Simulation summary

Task: estimate the r²SCAN result for Li2MgGa3 (space group R-3m).
Answer: ρ 4.13 g/cm³, cohesion energy 2.50 eV/atom and N(E<sub>F</sub>) 0.219 per eV per atom

Task: estimate the r²SCAN result for BiHg<sub>3</sub>Sr (space group P1) (non-spin-polarized).
Answer: ρ 10.01 g/cm³, cohesion energy 1.48 eV/atom and N(E<sub>F</sub>) 0.20 per eV per atom